First-principles data

| Formula | Case | Functional | Remark | NQCC C_Q for Ga-71 [MHz] | Electric field gradient asymmetry parameter |
|---|---|---|---|---|---|
| a-InGaZnO₄ | Ga atom (with a share of the trapped electrons; neighbours O at 1.89, 1.89 and 2.02 Å; nearest metal Zn at 2.38 Å; 1.96 Å from the defect) at an O vacancy (charge 0; the missing O was bonded to 1 In, 1 Ga and 2 Zn; nearest metals Zn at 1.5 Å, Ga at 2.0 Å, Zn at 2.3 Å, In at 2.9 Å and Ga at 3.3 Å) | r²SCAN | such values missed their lab check; a learned potential made the glass; the sign means little, as η is near 1 | -27.4 | 0.98 |